{"compound": "Pd5Ga2Al", "space_group": "Pbam", "method": "DFT-r2SCAN", "V/N [Å³ per atom]": 14.4}
{"compound": "Mg6ZrS8", "space_group": "Fm-3m", "method": "DFT-r2SCAN", "energy offset between the first and second valence bands [eV]": 0.00}
{"compound": "Pt5ZrAs", "space_group": "No. 123", "method": "DFT-r2SCAN", "mean Zr Bader volume [Å3]": 11.4, "mean Pt Bader volume [Å3]": 18.3, "mean As Bader volume [Å3]": 13.5}
{"compound": "Np2Rb3CsTe6", "space_group": "No. 12", "method": "r2SCAN+rVV10", "DOS at EF with SOC [per eV per atom]": 0.21}
{"compound": "In3TbPm2Te6", "space_group": "No. 12", "method": "r2SCAN+rVV10", "formation energy per atom [eV/atom]": -1.15}
{"compound": "SnAuLa", "space_group": "No. 186", "method": "DFT-r2SCAN", "Sn 5s orbital occupancy per atom": 1.4, "band center ε_5s − EF of occupied Sn states [eV]": -7.86, "Sn 5p orbital occupancy per atom": 3.0, "band center ε_5p − EF of occupied Sn states [eV]": -2.64}
{"compound": "TiFeCoGa", "space_group": "F-43m", "method": "DFT-r2SCAN", "mean Ti Bader volume [Å3]": 8.9, "mean Fe Bader volume [Å3]": 13.0, "mean Co Bader volume [Å3]": 13.4, "mean Ga Bader volume [Å3]": 12.4}
{"compound": "IrRu7O16", "space_group": "No. 71", "method": "DFT-r2SCAN", "magnetization M [μB per atom]": 0.03}
{"compound": "Al5Ni2Ba", "space_group": "No. 71", "method": "DFT-r2SCAN", "unscreened free-carrier plasma energy ħω_p [eV]": 4.49, "minimum principal-axis bare plasma energy ħω_p,min [eV]": 3.78, "lowest plasmon excitation energy [eV]": 12.56, "quasi-static Q_LSPR (−ε1/ε2) at 633 nm": 0.05, "αs (opaque sample) [%]": 42, "daylight transmission at 10 nm thickness [%]": 28}
{"compound": "Ru2Sc3", "space_group": "No. 123", "method": "DFT-r2SCAN", "formation energy per atom [eV/atom]": -0.48}
{"compound": "Cu4RbSe3", "space_group": "No. 123", "method": "DFT-r2SCAN", "N_3d(EF) of Cu in states/(eV·Cu atom)": 0.34, "N_4p(EF) of Se in states/(eV·Se atom)": 0.53}
{"compound": "La3Rh2C2N3", "space_group": "No. 139", "method": "DFT-r2SCAN", "average Bader charge of La [e]": 1.70, "average Bader charge of Rh [e]": -0.01, "average Bader charge of C [e]": 0.00, "average Bader charge of N [e]": -1.69}